First-principles data

InAs (F-43m) with Ti on 3.12% of the In sites (5.6×10²⁰ cm⁻³), periodic array of neutral dopants, at the undoped r2SCAN+rVV10 lattice, site symmetry -42m, no spin-orbit coupling by TASK on r2SCAN geometries (remark: not checked against measurements; another form is close in energy, and other methods may prefer it) → mean energy of the second-lowest minority-spin Ti d level in the conduction band (above the valence band edge) 2.71 eV, bottom of the second-lowest minority-spin Ti d level in the conduction band (above the valence band edge) 2.50 eV, top of the second-lowest minority-spin Ti d level in the conduction band (above the valence band edge) 3.07 eV, filling of the second-lowest minority-spin Ti d level in the conduction band 0.0 %, share on Ti of the second-lowest minority-spin Ti d level in the conduction band 42 %